DFT results

## Ag3PTe2S2 in Pc, #7
PET-OMat-S (machine-learned potential) results
remark: doubtful: the cell and its end members may not have kept one structure
formation energy referenced to the Pmn21 phases of Ag3PS4 and Ag3PTe4: 11.81 meV per atom